PBEsol with a finer k-mesh on r²SCAN+rVV10 geometries predicts that a short-circuited TiN(111)/Hf₀.₅Zr₀.₅O₂(001)/TiN(111) capacitor with a polar Pca2_1 film and Ti-terminated electrodes (8 cation planes thick, ordered alloy, rock-salt TiN strained to fit the film, abrupt single-domain model, polarization counted from cubic fluorite, with 1/2 O removed and 1/2 N added for each outermost cation at its top interface, at the top electrode) (remark: the same calculation in r2SCAN+rVV10 missed its lab check; includes any change in the interface's bonding) has a change in electron barrier height on polarisation reversal (pointing away from the electrode minus towards it) of 0.54 eV.